Computed values

r2SCAN+rVV10 run on a free-standing (100) film of 6 cation layers cut from monoclinic (P21/c) HfO2, with 1 × (O replaced by 2 F) on each face per 27 Å² cell (remark: not checked against measurements) finished: out-of-plane distance between metal-ion layers 1 and 2, numbered from each free surface and averaged over the two = 2.260 Å, out-of-plane distance between metal-ion layers 2 and 3, numbered from each free surface and averaged over the two = 2.783 Å, out-of-plane distance between metal-ion layers 3 and 4, numbered from each free surface and averaged over the two = 2.235 Å
r2SCAN+rVV10 run on Pca2_1 ZrO2 (111) slab in vacuum (5 cation layers), c as the polar axis, uptake of 4 H2O per surface plus transfer of 1 H⁺ from the positive to the negative surface, cell area 46 Å² (remark: not checked against measurements) finished: out-of-plane distance between metal-ion layers 1 and 2, numbered from the positively poled face = 2.949 Å, out-of-plane distance between metal-ion layers 2 and 3, numbered from the positively poled face = 2.960 Å, out-of-plane distance between metal-ion layers 3 and 4, numbered from the positively poled face = 2.964 Å, out-of-plane distance between metal-ion layers 4 and 5, numbered from the positively poled face = 2.957 Å
r2SCAN+rVV10 run on I41/amd TiO2 (anatase) as a freestanding (101) slab 6 cation layers thick, 2×1 in-plane supercell, unpassivated (remark: not checked against measurements) finished: out-of-plane distance between metal-ion layers 1 and 2, numbered from each free surface and averaged over the two = 3.519 Å, out-of-plane distance between metal-ion layers 2 and 3, numbered from each free surface and averaged over the two = 3.498 Å, out-of-plane distance between metal-ion layers 3 and 4, numbered from each free surface and averaged over the two = 3.498 Å
r2SCAN+rVV10 run on a free-standing (101) film of 8 cation layers cut from tetragonal (P42/nmc) Hf0.5Zr0.5O2, indexed on a 3.6 × 3.6 × 5.2 Å cell, Hf and Zr in alternate planes, with 4 H2O taken up on each face per 45 Å² cell (remark: not checked against measurements) finished: out-of-plane distance between metal-ion layers 1 and 2, numbered from each free surface and averaged over the two = 2.975 Å, out-of-plane distance between metal-ion layers 2 and 3, numbered from each free surface and averaged over the two = 2.954 Å, out-of-plane distance between metal-ion layers 3 and 4, numbered from each free surface and averaged over the two = 2.948 Å, out-of-plane distance between metal-ion layers 4 and 5, numbered from each free surface and averaged over the two = 2.947 Å
r2SCAN+rVV10 run on free-standing α-Al2O3 in the corundum structure (R-3c, (0001) slab, thickness = 8 cation layers), reference cell for hkl: 4.8 × 4.8 × 13.0 Å, adsorbate loading per face: 1 H2O per 20 Å² (remark: not checked against measurements) finished: out-of-plane distance between metal-ion layers 1 and 2, numbered from each free surface and averaged over the two = 1.995 Å, out-of-plane distance between metal-ion layers 2 and 3, numbered from each free surface and averaged over the two = 2.213 Å, out-of-plane distance between metal-ion layers 3 and 4, numbered from each free surface and averaged over the two = 2.157 Å, out-of-plane distance between metal-ion layers 4 and 5, numbered from each free surface and averaged over the two = 2.158 Å
r2SCAN+rVV10 run on unsupported (010) thin film of β-phase (C2/m) Ga2O3 with a thickness of 10 cation layers, reference cell for hkl: 12.2 × 3.0 × 5.8 Å, adsorbate loading per face: 7 H2O per 69 Å² (remark: not checked against measurements) finished: out-of-plane distance between metal-ion layers 1 and 2, numbered from each free surface and averaged over the two = 1.551 Å, out-of-plane distance between metal-ion layers 2 and 3, numbered from each free surface and averaged over the two = 1.507 Å, out-of-plane distance between metal-ion layers 3 and 4, numbered from each free surface and averaged over the two = 1.529 Å, out-of-plane distance between metal-ion layers 4 and 5, numbered from each free surface and averaged over the two = 1.511 Å, out-of-plane distance between metal-ion layers 5 and 6, numbered from each free surface and averaged over the two = 1.526 Å
r2SCAN+rVV10 run on free-standing (100) film of 6 cation layers cut from body-centred tetragonal (P42/mnm) GaN, indices based on a 5.5 × 5.5 × 3.2 Å unit cell, 2×1 supercell, coverage of 2 H2O per 35 Å² on each side (remark: not checked against measurements) finished: out-of-plane distance between metal-ion layers 1 and 2, numbered from each free surface and averaged over the two = 2.721 Å, out-of-plane distance between metal-ion layers 2 and 3, numbered from each free surface and averaged over the two = 2.729 Å, out-of-plane distance between metal-ion layers 3 and 4, numbered from each free surface and averaged over the two = 2.730 Å